* initially bare a-InGaZnO4 with 7.7 HBr adsorbed per nm², cell area 1.16 nm²: r2SCAN+rVV10 (remark: a rebuilt layer, which a real surface needn't reach; from a provisional projection; one patch of a glass that a learned potential made) mean Br-In ICOHP (added Br bonded to 1 In) -5.18 eV, mean Br-In bond order ICOBI (added Br bonded to 1 In) 0.80